{"compound": "monoclinic ZnGaInO4", "space_group": "P2/m, #10", "system": "hafnium substituting for indium paired with a native oxygen interstitial, Ga and Zn ordered in rows, charge +1, on the In site with 6 O at 2.17 to 2.23 Å and the O site with 1 Ga at 1.94 Å and 3 In at 2.21 to 2.23 Å, atom: Ga with 4 O at 1.84 to 1.87 Å, 5.3 Å from the defect", "method": "r2SCAN", "Bader charge of Ga (ground state) [e]": 1.89, "change in the Bader charge of Ga (from the perfect crystal) [e]": -0.04}